[DFT (PBEsol)] HfO2 in P42/mnm, on the lattice of TiO2: hole effective mass (harmonic mean over directions) = 2.290 m0
[PW91] TiSiC2 in P3m1, trigonal (remark: doubtful): hole effective mass (harmonic mean over directions) = 0.814 m0
[DFT (PBEsol)] In2GaAl3N6 in Cm, monoclinic, uniaxial [100] strain of +1.2% (remark: doubtful): hole effective mass (harmonic mean over directions) = 0.579 m0
[DFT (LDA)] ordered Ge0.3Si0.7 in Cm, monoclinic, -1% isotropic strain within the (100) plane: hole effective mass (harmonic mean over directions) = 0.172 m0
[DFT (PBE)] ordered Ba0.5Ca0.5SnO3 in P4/mmm, tetragonal (remark: doubtful): hole effective mass (harmonic mean over directions) = 1.924 m0
[DFT (PBE)] HfZr2TiO8 in C222, -2% biaxial strain in the (001) plane (remark: doubtful): hole effective mass (harmonic mean over directions) = 2.588 m0
[rSCAN] CdBr2, isolated sheet, using the CdCl2 cell parameters: hole effective mass (harmonic mean over directions) = 0.701 m0
[WC] Hf3S4Se2, isolated sheet: hole effective mass (harmonic mean over directions) = 0.210 m0
[DFT (LDA)] Ba2ZrSnO6 in P4/mmm, +2.4% biaxial strain in the (001) plane, other dimensions held: hole effective mass (harmonic mean over directions) = 1.341 m0, E(ε) − E(0) = 19.13 meV/atom, mean in-plane normal stress in the tension-positive convention = 8.526 GPa
[LAK] Bi2LuAlO6 in P4/mmm, tetragonal (remark: doubtful): hole effective mass (harmonic mean over directions) = 0.601 m0
[DFT (r2SCAN)] TiSi4C5 in R3m, rhombohedral, pressure: 4 GPa: hole effective mass (harmonic mean over directions) = 0.699 m0
[DFT (LDA)] Ag2TaAsO6 in R-3, rhombohedral: hole effective mass (harmonic mean over directions) = 1.901 m0
[mBJ] SnGe4Si in C2 (remark: doubtful): hole effective mass (harmonic mean over directions) = 0.320 m0
[DFT (PBEsol)] Pb2BiTaO6 in I4/m, tetragonal: hole effective mass (harmonic mean over directions) = 0.466 m0
[r2SCAN+rVV10] TiBr2, sheet, +2.4% uniaxial strain along a shortest lattice vector, other dimensions held (remark: doubtful: the gap is so narrow that the bands may be inverted): hole effective mass (harmonic mean over directions) = 2.308 m0
[DFT (r2SCAN)] Hf3Si3N8 in P-6, hexagonal: hole effective mass (harmonic mean over directions) = 3.456 m0
[PW91] B3 AlP: hole effective mass (harmonic mean over directions) = 0.339 m0
[DFT (PBEsol)] Al4PAs2Sb in Pm, +2.4% uniaxial strain along [001], other dimensions held (remark: doubtful): hole effective mass (harmonic mean over directions) = 0.370 m0
[DFT (PBEsol)] Sr3GeSe in P3m1 (remark: doubtful): hole effective mass (harmonic mean over directions) = 0.422 m0
[GLLB-SC] ZrPtGe in F-43m, cubic: hole effective mass (harmonic mean over directions) = 0.367 m0
[DFT (r2SCAN)] Mg4As2O9 in P-3, trigonal, pressure: 6 GPa (remark: doubtful): hole effective mass (harmonic mean over directions) = 2.368 m0
[DFT (LDA)] ordered Na0.75Li0.25S in P-3m1, trigonal, -2.4% isotropic strain within the (0001) plane: hole effective mass (harmonic mean over directions) = 1.431 m0
[mBJ] CoNiF4 in Cmmm, orthorhombic (remark: doubtful): hole effective mass (harmonic mean over directions) = 6.512 m0
[rev-vdW-DF2] h-BN in P63/mmc, hexagonal, -0.75% isotropic strain within the (0001) plane (remark: doubtful): hole effective mass (harmonic mean over directions) = 0.923 m0
[DFT (PBEsol)] ordered Mg0.5Zn0.5In2O4 in F-43m, cubic (remark: doubtful): hole effective mass (harmonic mean over directions) = 1.587 m0
[GLLB-SC] MoSSe in P-6m2, hexagonal, +3% (0001) biaxial strain, out-of-plane dimension fixed: hole effective mass (harmonic mean over directions) = 0.718 m0
[PBE+D3(BJ)] ordered InSe0.5S0.5 in P-6m2, hexagonal: hole effective mass (harmonic mean over directions) = 0.178 m0, G_H = 15.09 GPa, Young's modulus (Voigt–Reuss–Hill average) = 38.48 GPa, elastic tensor component C11 = 68.01 GPa, elastic tensor component C12 = 22.94 GPa
[TPSS] ordered GeS0.25Se1.75 in C2, monoclinic: hole effective mass (harmonic mean over directions) = 0.521 m0
[DFT (PBEsol)] Y3GaO6 in Cmc21, orthorhombic, uniaxial [001] strain of -0.5% (remark: doubtful): hole effective mass (harmonic mean over directions) = 1.769 m0
[DFT (LDA)] PbHgSeTe in R3m, rhombohedral: hole effective mass (harmonic mean over directions) = 0.635 m0
[DFT (PBEsol)] ordered W0.5Mo0.5SSe in P-3m1, trigonal, uniaxial [1-100] strain of -0.5%: hole effective mass (harmonic mean over directions) = 1.139 m0
[MS2] YScGaN3 in C2/m, on the lattice of YScAlN3: hole effective mass (harmonic mean over directions) = 0.462 m0